First-principles data

With DFT-HSE06, we obtain for Ni2Au (I4/mmm, #139) (remark: doubtful: it relaxed to a cell whose proportions differ from the given one's by over 8%; without LO-TO splitting) a highest zone-center phonon frequency of 244 cm⁻¹.
Calculations on MgZn2Te3 (Cmc21, #36) with DFT-r2SCAN yield a calculated band gap of 2.27 eV.
With DFT-HSE06, we obtain for Y2ScAl6 (P6/mmm, #191) (on the lattice of Y2ScGa6) (remark: doubtful) a density of states within about 0.2 eV of the Fermi level of 0.431 states/eV per atom.
With MACE-MPA-0+D3(BJ) (machine-learned potential), we obtain for RbNaPtH2 (R3m, #160) a shear modulus (Hill average) of 2.08 GPa, a Young's modulus (Hill average) of 6.01 GPa, an elastic constant C11 of 28.33 GPa, an elastic constant C12 of 24.59 GPa, an elastic constant C13 of 14.00 GPa and an elastic constant C33 of 21.49 GPa.